{"formula": "K2PdS2", "sg": "Cmc21", "case": "(010) surface, 5.7 Å film", "xc": "DFT (LDA)", "electron affinity χ [eV]": 2.09}
{"formula": "Bi2S2Te", "sg": "R3m", "case": "sheet, 2 layers", "xc": "rev-vdW-DF2", "remark": "doubtful", "electron affinity χ [eV]": 6.12}
{"formula": "Ba2YO3F", "sg": "P4/nmm", "case": "(100) surface, 4.3 Å film", "xc": "DFT-r2SCAN", "electron affinity χ [eV]": 0.79}
{"formula": "RbAmO2F2", "sg": "R-3m", "case": "(11-20)-oriented surface, film thickness 8.5 Å", "xc": "DFT-r2SCAN", "electron affinity χ [eV]": 3.24}